Simulation summary

crystal, system, functional, remark, "reduction energy of the stoichiometric interface (relative to O₂ at 0 K, uncorrected) [eV per O removed]"
orthorhombic (Pca2_1) ZrO₂(001) ferroelectric capacitor with W(110) electrodes at zero bias, "8 cation planes thick, bcc W strained to fit the film, abrupt single-domain model, polarization counted from cubic fluorite, with 1 O removed for each outermost cation at its top interface, polarized away from the top interface", LDA on r2SCAN+rVV10 geometries, not checked against measurements; includes any change in the interface's reconstruction, 4.68
a shorted capacitor of polar (Pca21) Hf0.5Zr0.5O2 (111) between Pt(111) electrodes, "6 cation planes thick, ordered alloy, fcc Pt strained to fit the film, abrupt single-domain model, polarization counted from cubic fluorite, with 1/2 O removed for each outermost cation at its top interface, polarized away from the top interface", r2SCAN+rVV10, not checked against measurements; an electrode reconstructed in the reference capacitor; includes any change in the interface's reconstruction, 2.71
"MFM capacitor at V = 0 (film: Pca21 ZrO₂ (001), both electrodes: TiN (111) with Ti termination)", "8 cation planes thick, rock-salt TiN strained to fit the film, abrupt single-domain model, polarization counted from cubic fluorite, with 1 O removed for each outermost cation at its top interface, polarized toward the top interface", PBEsol with a finer k-mesh on r2SCAN+rVV10 geometries, not checked against measurements; the film became distorted at an interface; includes any change in the interface's reconstruction, 5.22
RuAl(110)/Pca2_1-Hf₀.₅Zr₀.₅O₂(001)/RuAl(110) heterostructure under short-circuit boundary conditions, "8 cation planes thick, ordered alloy, CsCl-type RuAl strained to fit the film, abrupt single-domain model, polarization counted from cubic fluorite, with 1 O removed for each outermost cation at its top interface, polarized away from the top interface", r2SCAN+rVV10, not checked against measurements; includes any change in the interface's reconstruction, 3.92